Relaxed structures from a DFT study of the aqueous cleavage of the Si-O bond of Si(OH)3-OAs(OH)2 (a cluster model of arsenic-doped oxide) by HF with HCl; 3 further explicit waters, its parts already together

They can include metastable forms and fragments. Learned potentials proposed many of the starting structures.

The reactants' complex (1 As, 1 Cl, 1 F, 13 H, 9 O and 1 Si atoms, singlet), relaxed in B3LYP-D4 in a continuum of water:
26
pbc="F F F"
O -2.124 -1.879 -0.002
As -2.276 -0.284 0.858
O -2.057 0.618 -0.707
O -0.518 -0.165 1.384
Si 0.787 -1.164 1.359
O 2.148 -0.32 1.104
O 0.551 -2.303 0.197
O 0.96 -1.978 2.767
F -1.979 3.249 0.008
Cl 2.246 2.161 -0.767
O 0.088 0.6 -2.157
O -0.056 2.608 1.302
O 1.11 -1.694 -2.402
H -2.696 -2.534 0.436
H -2.18 1.583 -0.54
H -1.146 3.008 0.574
H -0.407 -2.429 -0.005
H 1.193 -1.482 3.567
H 2.179 0.436 0.468
H -0.208 1.654 1.489
H -0.736 0.548 -1.556
H 0.503 -0.353 -2.278
H 0.715 2.604 0.683
H 0.784 1.164 -1.691
H 2.054 -1.626 -2.617
H 1.067 -2.023 -1.471

The products' complex (1 As, 1 Cl, 1 F, 13 H, 9 O and 1 Si atoms, singlet), relaxed in B3LYP-D4 in a continuum of water:
26
pbc="F F F"
O 2.285 1.862 2.393
As 0.537 1.943 1.983
O 0.762 2.268 0.151
O 0.331 0.175 1.725
Si 1.945 -1.022 -0.864
O 0.446 -1.082 -1.509
O 2.525 0.485 -1.009
O 1.994 -1.642 0.637
F 2.937 -1.941 -1.729
Cl -2.5 -1.023 1.895
O -0.899 1.185 -1.532
O -1.359 -2.675 -0.517
O -3.158 0.837 -0.473
H 2.783 1.278 1.792
H 0.909 3.219 0
H -0.221 -1.747 -1.137
H 1.989 1.211 -0.608
H 1.44 -1.101 1.254
H -0.616 -0.12 1.799
H -1.001 -3.514 -0.185
H -0.339 1.704 -0.863
H -1.843 1.027 -1.109
H -1.723 -2.218 0.28
H -0.434 0.292 -1.608
H -3.77 0.371 -1.065
H -3.022 0.229 0.3

The reactants' complex (1 As, 1 Cl, 1 F, 13 H, 9 O and 1 Si atoms, singlet), relaxed in B3LYP-D4 in a continuum of water:
26
pbc="F F F"
O -0.534 -2.677 -1.662
As 0.261 -2.267 -0.074
O -1.259 -2.001 0.862
O 0.556 -0.53 -0.547
Si 0.417 0.994 -0.033
O 0.904 1.063 1.589
O -1.095 1.558 -0.046
O 1.465 1.986 -0.776
F 0.097 1.316 -3.195
Cl -3.448 -0.287 -0.575
O -0.465 -0.436 3.011
O 3.282 1.243 2.334
O -1.489 -0.508 -3.031
H 0.003 -3.342 -2.128
H -1.972 -1.518 0.363
H 0.333 0.457 2.27
H -1.873 0.963 -0.22
H 1.328 2.042 -1.74
H -0.868 -1.063 2.358
H 3.587 2.165 2.304
H -1.208 0.024 3.436
H -1.05 -1.306 -2.645
H 1.914 1.136 1.883
H 3.885 0.757 1.746
H -2.197 -0.314 -2.372
H -0.574 0.548 -3.112

An intermediate (1 As, 1 Cl, 1 F, 13 H, 9 O and 1 Si atoms, singlet), relaxed in B3LYP-D4 in a continuum of water:
26
pbc="F F F"
O -0.998 0.892 2.712
As -2.028 0.715 1.254
O -1.39 2.14 0.254
O -0.962 -0.376 0.296
Si -0.377 -1.918 0.526
O -0.115 -2.776 -0.866
O 1.407 -1.228 0.205
O 0.25 -2.348 1.999
F -1.891 -2.614 0.838
Cl 2.145 0.953 2.272
O -1.188 0.078 -2.481
O 1.111 2.267 -0.213
O 1.413 0.396 -1.953
H -0.026 0.94 2.531
H -1.838 2.965 0.509
H -0.868 -3.32 -1.141
H 1.701 -0.593 0.911
H -0.384 -2.788 2.583
H 0.092 2.259 -0.037
H 1.288 1.582 -0.955
H -1.635 0.915 -2.679
H 0.504 0.291 -2.349
H 1.532 1.89 0.626
H -1.288 -0.039 -1.511
H 1.492 -0.725 -0.649
H 2.052 0.444 -2.682

An intermediate (1 As, 1 Cl, 1 F, 13 H, 9 O and 1 Si atoms, singlet), relaxed in B3LYP-D4 in a continuum of water:
26
pbc="F F F"
O -2.02 -0.416 2.091
As -0.377 -0.251 2.74
O -0.137 1.503 2.752
O 0.484 -0.519 0.964
Si 0.366 -1.917 -0.054
O -1.114 -2.649 -0.149
O 1.678 -2.244 -1
O -0.226 -0.826 -1.424
F 0.874 -2.888 1.235
Cl -1.028 3.378 0.418
O 1.471 1.641 -0.011
O 1.482 0.74 -2.589
O -2.177 0.652 -0.433
H -2.167 0.024 1.211
H -0.538 2.022 2.006
H -1.264 -3.339 0.513
H 2.332 -2.833 -0.596
H 0.45 -0.257 -1.927
H -1.882 1.585 -0.274
H 2.295 0.286 -2.862
H 2.208 1.965 0.531
H 0.75 2.317 0.078
H 0.866 0.357 0.573
H 1.704 1.195 -1.744
H -1 -0.24 -1.164
H -3.033 0.714 -0.885

An intermediate (1 As, 1 Cl, 1 F, 13 H, 9 O and 1 Si atoms, singlet), relaxed in B3LYP-D4 in a continuum of water:
26
pbc="F F F"
O 1.521 2.043 1.686
As 1.768 0.289 1.707
O 2.402 0.143 -0.016
O 0.008 -0.173 1.234
Si -0.782 -1.846 1.291
O -1.889 -1.22 2.361
O -1.082 -1.654 -0.359
O 0.706 -2.397 1.786
F -1.484 -3.399 1.302
Cl 0.548 3.656 -0.789
O -0.189 1.571 -2.949
O -1.555 1.684 0.379
O 0.692 -0.538 -1.842
H 1.236 2.448 0.824
H 3.156 -0.472 -0.033
H -2.58 -1.847 2.621
H -1.553 -2.393 -0.774
H 0.765 -3.35 1.949
H -0.586 0.589 0.888
H -0.987 2.375 -0.039
H 0.067 2.305 -2.334
H 0.326 0.312 -2.307
H -2.105 1.337 -0.341
H 0.267 1.76 -3.785
H 1.387 -0.248 -1.16
H -0.058 -0.973 -1.3
